Simulation summary

With DSH, we obtain for Rb<sub>2</sub>PbSe<sub>2</sub>O<sub>8</sub> (#166) a theoretical band gap of 7.16 eV.
With DFT-PBEsol, we obtain for KAgF2 (P63/mmc) a theoretical band gap of 1.48 eV.
Calculations on BaCa<sub>2</sub>Bi<sub>2</sub> (#164) with HISS yield a theoretical band gap of 1.79 eV.
Calculations on Sc3Ga2N5 (R-3m) with hybrid DFT (HSE06) yield a theoretical band gap of 2.04 eV.
Calculations on alpha-Ge<sub>3</sub>N<sub>4</sub> (biaxial ε<sub>∥</sub> = +1.2%, (11-20) plane) with HSEsol yield a theoretical band gap of 3.65 eV.
With HISS, we obtain for ZrTiSe6 (Pm) a theoretical band gap of 1.03 eV.
With HISS, we obtain for LuScInF7 (Amm2) a theoretical band gap of 5.30 eV.
With hybrid DFT (HSE06), we obtain for BaPd<sub>2</sub>Zn (#166) a theoretical band gap of 0.00 eV.